Calculations on copper incorporated on the carbon sublattice in 4H-SiC (substitutional site 2a, coordination number 4 with Si ligands, mean bond length at the site 1.89 Å) with DFT-HSE06 yield a distance from the Cu atom to its nearest neighbour, Si (charge +3) of 2.28 Å, a displacement of the Cu atom from the lattice site (charge +3) of 0.54 Å, a distance from the Cu atom to its nearest neighbour, Si (charge +2) of 2.16 Å, a displacement of the Cu atom from the lattice site (charge +2) of 0.29 Å, a distance from the Cu atom to its nearest neighbour, Si (charge +1) of 2.15 Å and a displacement of the Cu atom from the lattice site (charge +1) of 0.22 Å.